Computed values

Within DD-RSH-CAM, the point defect Sc_Si in beta-silicon nitride is found to have a distance from the Sc atom to its nearest neighbour, N (charge -3) of 1.99 Å and a displacement of the Sc atom from the lattice site (charge -3) of 0.30 Å.